DFT results

crystal & space group & case & functional & result & experiment \\
\hline
wurtzite CdSe & P63mc & - & PBE+SOC & c$_{44}$ 12.68 GPa; Hill-averaged Poisson ratio 0.352; aggregate compressional wave velocity V$_P$ 3.466 km/s; polycrystalline transverse sound velocity 1.657 km/s; θ$_D$ from elastic constants 179.1 K & C44 13.17 GPa (hexagonal, single crystal, constant electric field), Poisson's ratio 0.37, longitudinal speed of sound 3.86 km/s (300 K), transverse speed of sound 1.54 km/s (single crystal, 300 K, piezoelectrically active shear mode), Debye temperature 180 K \\
InLa & Pm-3m & lattice fixed to that of ThLa & DFT-PBEsol & c$_{44}$ 32.54 GPa; Hill-averaged Poisson ratio 0.291; aggregate compressional wave velocity V$_P$ 3.121 km/s; polycrystalline transverse sound velocity 1.695 km/s; θ$_D$ from elastic constants 177.7 K & - \\
TaNbMoP$_3$ & P-6 & - & PET-OMAD-S (machine-learned potential) & c$_{44}$ 179.8 GPa; Hill-averaged Poisson ratio 0.263; aggregate compressional wave velocity V$_P$ 6.342 km/s; polycrystalline transverse sound velocity 3.597 km/s; θ$_D$ from elastic constants 482.7 K & - \\
D022 tantalum trialuminide & - & - & MACE-MPA-0 (machine-learned potential) & c$_{44}$ 133.3 GPa; Hill-averaged Poisson ratio 0.211; aggregate compressional wave velocity V$_P$ 6.649 km/s; polycrystalline transverse sound velocity 4.025 km/s; θ$_D$ from elastic constants 533.6 K & - \\
Pb2TiSnO6 & P4/mmm & - & SevenNet-l3i5 (machine-learned potential) & c$_{44}$ 72.42 GPa; Hill-averaged Poisson ratio 0.280; aggregate compressional wave velocity V$_P$ 5.526 km/s; polycrystalline transverse sound velocity 3.053 km/s; θ$_D$ from elastic constants 427.6 K & - \\
InAlN$_2$ & P3m1 & - & PET-OMat-S (machine-learned potential) & c$_{44}$ 61.89 GPa; Hill-averaged Poisson ratio 0.287; hardness (Vickers, empirical estimate) 11.09 GPa; aggregate compressional wave velocity V$_P$ 6.797 km/s; polycrystalline transverse sound velocity 3.717 km/s; θ$_D$ from elastic constants 521.4 K & - \\
TiNbSi$_2$ & P4/mmm & - & PET-MAD-S 1.6 (machine-learned potential) & c$_{44}$ 13.96 GPa; Hill-averaged Poisson ratio 0.336 & - \\
FeCo$_3$ & Pm-3m & - & DFT-PBEsol & c$_{44}$ 151.1 GPa; largest on-site spin moment 2.512 Bohr magnetons; Hill-averaged Poisson ratio 0.306; aggregate compressional wave velocity V$_P$ 6.249 km/s; polycrystalline transverse sound velocity 3.301 km/s; θ$_D$ from elastic constants 500.1 K & - \\
In$_2$SbAs & P-4m2 & - & DFT-r2SCAN & c$_{44}$ 31.92 GPa; Hill-averaged Poisson ratio 0.287; hardness (Vickers, empirical estimate) 3.713 GPa; aggregate compressional wave velocity V$_P$ 3.849 km/s; polycrystalline transverse sound velocity 2.102 km/s; θ$_D$ from elastic constants 220.3 K & - \\
CaCuSe$_2$ & P4/mmm & - & SevenNet-0 (machine-learned potential) & c$_{44}$ 10.09 GPa; Hill-averaged Poisson ratio 0.407; aggregate compressional wave velocity V$_P$ 3.654 km/s; polycrystalline transverse sound velocity 1.444 km/s; θ$_D$ from elastic constants 170.8 K & - \\
ZnHgSeTe & R3m & - & Stillinger-Weber (force field) & c$_{44}$ 20.04 GPa & - \\
GaAlPSb & P3m1 & - & PET-OMat-S (machine-learned potential) & c$_{44}$ 24.88 GPa; Hill-averaged Poisson ratio 0.270; hardness (Vickers, empirical estimate) 4.766 GPa; aggregate compressional wave velocity V$_P$ 4.928 km/s; polycrystalline transverse sound velocity 2.767 km/s; θ$_D$ from elastic constants 313.0 K & - \\